Calculated properties

silanol-terminated alpha-cristobalite SiO2 (101) surface, 4.9 OH nm⁻², all single silanols, etch step (*NH)3SiF + HF(g) + NH3(g) → (*NH)2SiF2 + *NH2 + NH3(g) (HF breaking the Si-N back bond, with NH3 as the proton's relay; NH in place of three of the site's O neighbours), in-plane supercell area: 1.63 nm2 by r2SCAN+rVV10 (remark: a proton is already shared or passed in the adsorbed state) → ΔZPE of co-adsorption of both reactants, pre-reaction 0.22 eV
Si(110):H (1 H per top Si), etch step (*Si)(*SiH)Si(OH)2 + H2O(g) + NH3(g) → (*Si)Si(OH)3 + *SiH2 + NH3(g) (H2O breaking the Si-Si chain bond, with NH3 as the proton's relay; once the site has reacted with 1 H2O), lateral cell size: 1.25 nm² by r2SCAN+rVV10 → zero-point correction ΔE_ZPE to the adsorption energy of the co-adsorbed reactant pair 0.16 eV
NH2/OH/NH-terminated a-Si2N2O (1.7, 3.4 and 3.4 groups/nm², respectively), etch step (*O)SiF3 + HF(g) + HF(g) → *OH + HF(g) + SiF4(g) (HF breaking the last Si-O back bond, with a second HF as the proton's relay; once the site has reacted with 2 HF; the site also has a dative bond to *NH2), at the Si initially bonded to F at 1.64, 1.64 and 1.67 Å, N at 1.75 Å and O at 1.77 Å, breaking its 1.77 Å bond, 1.18 nm² cell by r2SCAN+rVV10 (remark: a proton is already shared or passed in the adsorbed state; one patch of a glass that a learned potential made; one site of one small amorphous model; other bonds change too; the reference surface relaxed to a lower form; the surface is metastable, as it has a lower form) → zero-point correction ΔE_ZPE to the adsorption energy of the co-adsorbed reactant pair 0.18 eV
β-Si3N4(0001) with surface group densities of 6.0 nm⁻² for NH2 and 6.0 nm⁻² for NH, etch step (*N)2(*NH)SiBr + HF(g) + H2O(g) → (*N)2(*NH)SiF + HBr(g) + H2O(g) (HF replacing Br, with H2O as the proton's relay), lateral cell size: 1.50 nm² by r2SCAN+rVV10 (remark: a proton is already shared or passed in the adsorbed state) → zero-point correction ΔE_ZPE to the adsorption energy of the co-adsorbed reactant pair 0.17 eV
(110)-oriented rutile TiO2 whose chlorinated surface holds 2.6 terminal and 2.6 bridging Cl ligands per square nanometre, etch step *TiCl2 + *O + HF(g) + H2O(g) → *TiCl2-F + *O-H + H2O(g), where F is shared with Ti (HF splitting its H-F bond over TiCl2 and O, with H2O as the proton's relay), 1.15 nm² cell, site where one titanium atom initially has bonds of 1.83, 1.84, 1.96 and 2.01 Å to oxygen and 2.47 and 2.50 Å to chlorine by r2SCAN+rVV10 (remark: includes the strain of a crowded layer; sensitive to the slab's thickness) → ΔZPE of co-adsorption of both reactants, pre-reaction 0.16 eV